Computed values

DFT-PBE gives PbZnTe2 (#115) (remark: without LO-TO splitting) a maximum zone-center phonon frequency (no LO-TO splitting) of 147 cm-1.